DFT results

Cl$_2$ adsorption complex on an isolated two-dimensional WS$_2$ single layer, coverage 0.72 per nm², intact by r²SCAN+rVV10 → deformation energy of the surface 0.00 eV, deformation energy of the adsorbate 0.02 eV, interaction energy of the deformed adsorbate and surface -0.27 eV, nonlocal dispersion term of the adsorption energy -0.13 eV, zero-point energy change on adsorption 0.01 eV, highest harmonic wavenumber of the adsorbate 460 cm-1
gaseous Co(CO)2(NO)(PMe3), name: dicarbonyl(nitrosyl)(trimethylphosphine)cobalt by ωB97M-V//ωB97X-D3(BJ) (remark: spin-contaminated) → Co 3d share of the orbital emptied by vertical ionization 33 %, O 2p share of the orbital emptied by vertical ionization 27 %, N 2p share of the orbital emptied by vertical ionization 26 %, C 2p share of the orbital emptied by vertical ionization 8 %, share of the orbital emptied by vertical ionization that lies outside the free atoms' occupied shells 4 %, root-mean-square radius of the orbital emptied by vertical ionization 1.8 Å
Cl-doped rutile GeO$_2$ (P42/mnm) with 2.08% of the O sites substituted (1.5×10²¹ cm⁻³), periodic array of neutral dopants, at the undoped r2SCAN lattice, no spin-orbit coupling by TASK on r²SCAN geometries (remark: the same calculation in HSE06 missed its lab check) → theoretical change in the band gap (undoped host with as many electrons in jellium) -0.013 eV, rise of the absorption edge (undoped host with as many electrons in jellium) 1.449 eV, optical effective mass (undoped host with as many electrons in jellium) 0.499 m_e, unscreened plasma energy (undoped host with as many electrons in jellium) 2.03 eV
reaction HfH(cyclo[CCHCHCHCH])Cp(NH)Cl* → HfHCp(NH)Cl* + cyclo[CCHCHCHCH]* on Hf/N-terminated HfN(100) by harmonic transition-state theory on optB88-vdW//rev-vdW-DF2 (remark: the same calculation in rev-vdW-DF2 missed its lab check on barriers; the saddle has no imaginary mode on a rigid slab) → log10 of the forward rate constant in s⁻¹ (200 °C) -5.9, log10 of the forward rate constant in s⁻¹ (300 °C) -2.6, log10 of the forward rate constant in s⁻¹ (400 °C) -0.4, log10 of the backward rate constant in s⁻¹ (300 °C, per site at unit coverages) 1.9
atomic F adsorbed on Ru/Si-terminated CsCl-type RuSi(110) precovered with 14.4 F per nm², 0.97 nm² cell by RPBE//rev-vdW-DF2 (remark: the same calculation in rev-vdW-DF2 missed its lab check on clean surfaces; the surface itself rearranges; the layer rearranges into a lower form than its reference; an adsorbed state may be short-lived; the layer has a lower arrangement that the search missed; the search may have missed a lower arrangement of the layer; may include a further rebuilding of the surface; the layer is metastable) → adsorption energy (negative if bound) -3.67 eV
F-doped Au Σ5 (210)[001] symmetric tilt grain boundary (fcc), one solute atom per 0.76 nm² by RPBE (remark: only its sign in r2SCAN was checked against measurements) → Rice-Wang change in the work of separation per solute atom (negative if embrittling) (solute left where the cleavage finds it) -0.58 eV
amorphous Ga-Zn-O with Ga:Zn = 5:1, O atom (bonded to 3 Ga; 3.19 Å from the defect) at interstitial H (charge +1; as a hydroxyl; nearest metals Ga at 2.4 Å, Ga at 2.4 Å, Ga at 2.4 Å, Ga at 2.5 Å and Ga at 2.9 Å) by r2SCAN (remark: such values missed their lab check; a learned potential made the glass) → quadrupole coupling C_Q of ¹⁷O 6.02 MHz, field-gradient asymmetry η 0.46
near-interface As dangling bond back-bonded to one Al, one Ga and one In in Al$_2$O$_3$/As-terminated In$_{0.5}$Ga$_{0.5}$As(001), 1.0 Å into the In0.5Ga0.5As from interface 2, the lower As-terminated (001) face of In0.5Ga0.5As against Al2O3, total charge 0, reaction: As• + H2O → As-OH + H by r2SCAN (remark: one path at one site in one model; a route with other bond changes is lower; the released atom ends up bonded, not free; an end point may not be fully relaxed; the climb out of an intermediate well exceeds this barrier; more than one step, with one saddle converged; HSE06 and r2SCAN have different tops; not checked against measurements) → reverse barrier 0.76 eV